compound & system & theory & net spin moment inside the atomic spheres of the GeF at 14.8 fs [μ_B] & net spin moment inside the atomic spheres of the GeF at 29.8 fs [μ_B] & net spin moment inside the atomic spheres of the GeF at 46.3 fs [μ_B] & net spin moment inside the atomic spheres of the GeF at 67.3 fs [μ_B] & net spin moment inside the atomic spheres of the GeF at 89.8 fs [μ_B] & net spin moment inside the atomic spheres of the GeF at 115.3 fs [μ_B] \\
\hline
initially bare Ge(100), with buckled dimers (p(2×2)), then modified (added HF: 3.1 per nm²) & recoil ejection of GeF from the surface, kick along the outward normal to the group GeF as a whole, which has 3 Ge-Ge bonds to the surface and whose Ge lies 1.66 Å below the highest atom, 1.28 nm² cell at 0 K, one trajectory after a recoil of 6.811 eV & r²SCAN molecular dynamics & 0.00 & 0.00 & 0.00 & 0.03 & 0.00 & 0.00 \\